Formula; Symmetry; Case; Method; Remark; Result
4H-SiC; P63mc; Mg on Si's site next to interstitial F, 4H polytype, charge +1, spin 1, on the quasi-cubic site of Si, about Cs symmetry; DD-PBE0 on HSE06 geometries; -; "net spin on all the C atoms 1.79 electrons; net spin on all the F atoms 0.04 electrons; net spin on all the Mg atoms 0.09 electrons; net spin on all the Si atoms 0.08 electrons"
cubic diamond (carbon); -; Na at a substitutional site, 0 charge state, S = 3/2, nearly tetrahedral (Td) symmetry; HSE06; -; "net spin on all the C atoms 2.85 electrons; net spin on all the Na atoms 0.15 electrons"
diamond-cubic Ge; Fd-3m; C on Ge's site next to a vacancy of Ge, at the measured lattice, charge -1, spin 1/2, about Cs symmetry; PBEsol on HSE06 geometries; sensitive to the k-mesh; "net spin on all the C atoms 0.34 electrons; net spin on all the Ge atoms 0.66 electrons"
cubic indium oxide; -; complex of C replacing O and Ga replacing In, +3 charge state, spin-1/2, at the In site with 6 O neighbors at an average distance of 2.19 Å, near-C1 symmetry; HSE06; probably depends on the cell's size; "net spin on all the C atoms 0.03 electrons; net spin on all the Ga atoms 0.03 electrons; net spin on all the In atoms 0.45 electrons; net spin on all the O atoms 0.49 electrons"
alpha-quartz silica; P3_221; complex of C replacing O and interstitial K, q = 0, S = 1/2, approximately C1 symmetry; r²SCAN on HSE06 geometries; -; "net spin on all the C atoms 0.81 electrons; net spin on all the K atoms 0.00 electrons; net spin on all the O atoms 0.15 electrons; net spin on all the Si atoms 0.04 electrons"
monoclinic HfO2; P21/c; C on O's site next to W on Hf's site, charge +1, spin 1/2, on the O site with 4 Hf at a mean 2.20 Å, about C1 symmetry; DD-PBE0 on HSE06 geometries; this charge is never the stable one; "net spin on all the C atoms 0.68 electrons; net spin on all the Hf atoms 0.08 electrons; net spin on all the O atoms 0.26 electrons; net spin on all the W atoms -0.02 electrons"
Si2N2O; Cmc21; C on N's site next to N on O's site, charge -1, spin 1/2, about C1 symmetry; DD-PBE0 on HSE06 geometries; -; "net spin on all the C atoms 0.77 electrons; net spin on all the N atoms 0.14 electrons; net spin on all the O atoms 0.04 electrons; net spin on all the Si atoms 0.06 electrons"
monoclinic ZrO2; P21/c; C on O's site next to Hf on Zr's site, charge -1, spin 1/2, on the O site with 4 Zr at a mean 2.21 Å, about C1 symmetry; DD-PBE0 on HSE06 geometries; this charge is never the stable one; "net spin on all the C atoms 0.69 electrons; net spin on all the Hf atoms 0.00 electrons; net spin on all the O atoms 0.18 electrons; net spin on all the Zr atoms 0.13 electrons"
monoclinic gallium oxide; -; complex of C replacing O and Ti replacing Ga, 0 charge state, total spin 1/2, 6-fold coordinated Ga site (mean Ga–O distance 2.00 Å) and 3-fold coordinated O site (mean O–Ga distance 1.87 Å), approximate point group Cs; PBEsol on HSE06 geometries; this charge is never the stable one; "net spin on all the C atoms 0.62 electrons; net spin on all the Ga atoms 0.02 electrons; net spin on all the O atoms 0.22 electrons; net spin on all the Ti atoms 0.14 electrons"